Formula	Case	Theory	Remark	Result
nitrogen-on-oxygen substitutional defect in InGaZnO4 (amorphous)	original O-site coordination: Ga, Zn and In at 1.89, 1.95 and 2.12 Å, respectively	HSE06 (relaxed in HSE06)	a learned potential made the glass; not checked against measurements, and a related check on crystals missed; one site in one model	(0/−) level's depth below the conduction band minimum 0.94 eV; (0/−) level relative to the valence band maximum 1.50 eV
interstitial O in amorphous In-Ga-Zn oxide (In:Ga:Zn = 4:1:1)	at a site where it rests at charge 0 as a peroxide ion, with O bonded to Zn at 2.08 Å, In at 2.16 Å, and O bonded to In at 2.18 Å, In at 2.31 Å, Zn at 2.36 Å	HSE06	a learned potential made the glass; not checked against measurements, and a related check on crystals missed; a single hole may be bound too weakly; one site in one model	(0/−) level's depth below the conduction band minimum 0.05 eV; (−/2−) level's depth below the conduction band minimum 0.90 eV; (0/−) level relative to the valence band maximum 2.16 eV; (−/2−) level relative to the valence band maximum 1.30 eV
nitrogen incorporated in place of oxygen in an amorphous oxide of In, Ga and Zn in the atomic ratio 2:3:1	fourfold O site in the pristine host, with Ga at 1.98 Å and In at 2.14, 2.20 and 2.28 Å	r2SCAN	a learned potential made the glass; not checked against measurements, and a related check on crystals missed; a single hole may be bound too weakly; one site in one model	(+/0) level's depth below the conduction band minimum 0.26 eV; (0/−) level's depth below the conduction band minimum 1.06 eV; (+/0) level relative to the valence band maximum 1.08 eV; (0/−) level relative to the valence band maximum 0.29 eV
oxygen vacancy in amorphous gallium–zinc oxide (Ga:Zn atomic ratio 1:1)	sample #2, 162 atoms	HISS	a learned potential made the glass; not checked against measurements	(+2/0) charge transition level below the conduction band minimum, between the most stable site of each charge state 0.06 eV
Ga on N's site in free-standing monolayer h-BN	-	HSE06	the conduction band edge is a weakly bound state; such values missed their lab check	(+/0) level's depth below the conduction band minimum 4.09 eV; (0/−) level's depth below the conduction band minimum 1.05 eV
oxygen vacancy in amorphous indium–gallium oxide (In:Ga atomic ratio 3:1)	sample #1, 180 atoms	r2SCAN	a learned potential made the glass; not checked against measurements; the RPA puts such levels lower in energy; corrected for the glass's own relaxation	(+2/0) charge transition level below the conduction band minimum, between the most stable site of each charge state -0.67 eV
Cl on O's site in amorphous In-Ga-Zn oxide (In:Ga:Zn = 1:1:2)	at an O site originally bonded to Zn at 1.97 Å, Zn at 2.07 Å, In at 2.13 Å, In at 2.29 Å	HSE06	a learned potential made the glass; not checked against measurements; one site in one model; includes a lasting rearrangement of the glass	(+/−) level's depth below the conduction band minimum -1.27 eV
oxygen vacancy in amorphous gallium–zinc oxide (Ga:Zn atomic ratio 5:1)	mean across sites	r2SCAN	a learned potential made the glass; not checked against measurements; the RPA puts such levels lower in energy	(2+/0) level's depth below the conduction band minimum 0.24 eV; thermodynamic transition level ε(+2/0) measured downwards from the CBM, after any downhill hop in each charge state 0.18 eV; thermodynamic +2/0 transition level measured down from the CBM, both charges on a single site 0.42 eV
N on O's site in amorphous In-Ga-Zn oxide (In:Ga:Zn = 2:1:2)	at an O site originally bonded to Zn at 2.03 Å, Zn at 2.08 Å, In at 2.11 Å, In at 2.25 Å	HSE06	a learned potential made the glass; not checked against measurements, and a related check on crystals missed; a single hole may be bound too weakly; one site in one model	(+/0) level's depth below the conduction band minimum 0.64 eV; (0/−) level's depth below the conduction band minimum 0.74 eV; (+/0) level relative to the valence band maximum 1.73 eV; (0/−) level relative to the valence band maximum 1.64 eV
interstitial O in non-crystalline In-Zn oxide of metal ratio In:Zn = 2:1	site relaxing to a peroxide at q = 0, first O: d(O–In) = 2.07, 2.37 Å, second O: d(O–Zn) = 2.02 Å, d(O–In) = 2.26, 2.28 Å	HSE06 (relaxed in HSE06)	a learned potential made the glass; not checked against measurements, and a related check on crystals missed; one site in one model; includes a lasting rearrangement of the glass	(0/−) level's depth below the conduction band minimum 0.63 eV; (−/2−) level's depth below the conduction band minimum 1.06 eV; (0/2−) level relative to the valence band maximum 1.09 eV; (0/−) level relative to the valence band maximum 1.31 eV; (−/2−) level relative to the valence band maximum 0.88 eV
self-trapped holes (a peroxide at charge +2) in amorphous In-Ga-Zn oxide (In:Ga:Zn = 2:1:1)	mean over sites at the top of the valence band	HISS	a learned potential made the glass; not checked against measurements, and a related check on crystals missed	(2+/0) level's depth below the conduction band minimum 1.83 eV; (2+/0) level relative to the valence band maximum 1.40 eV
an O vacancy in amorphous In-Ga-Zn oxide (In:Ga:Zn = 2:1:3)	162-atom sample no. 5	HSE06	a learned potential made the glass; not checked against measurements; the RPA puts such levels lower in energy	(+2/0) charge transition level below the conduction band minimum, between the most stable site of each charge state -0.30 eV
interstitial O in non-crystalline Ga-Zn oxide of metal ratio Ga:Zn = 1:5	where at net charge 0 the defect is a peroxide dumbbell, its two O ends bound to Zn at 1.93/2.08 Å and 1.94/1.98 Å respectively	HISS	a learned potential made the glass; not checked against measurements, and a related check on crystals missed; one site in one model; includes a lasting rearrangement of the glass	(0/2−) level's depth below the conduction band minimum 1.62 eV; (0/2−) level relative to the valence band maximum 1.77 eV
H_O (one H on an O site) in amorphous In-Ga-Zn oxide with In:Ga:Zn = 4:2:3	mean over 3 sites with 1 In + 1 Ga + 1 Zn around the site	HSE06	a learned potential made the glass; not checked against measurements; the RPA puts such levels lower in energy; leaves out sites that trap nothing; some of its traps are shallow in r2SCAN, and may ionise in a larger cell	(+/−) level's depth below the conduction band minimum -0.72 eV; thermodynamic transition level ε(+1/-1) measured downwards from the CBM, after any downhill hop in each charge state -0.83 eV
V_O defect in amorphous In-Ga-Zn oxide, In/Ga/Zn = 3/1/2	sample #4, 168 atoms	HSE06 (relaxed in HSE06)	a learned potential made the glass; not checked against measurements; the RPA puts such levels lower in energy; corrected for the glass's own relaxation	(+2/0) charge transition level below the conduction band minimum, between the most stable site of each charge state -0.23 eV
fluorine incorporated in place of oxygen in an amorphous oxide of In, Ga and Zn in the atomic ratio 2:2:1	at an O site with original Zn–O bonds of 1.98 and 1.99 Å and In–O bonds of 2.13 and 2.33 Å	HSE06	a learned potential made the glass; not checked against measurements; one site in one model	(+/−) level's depth below the conduction band minimum -0.35 eV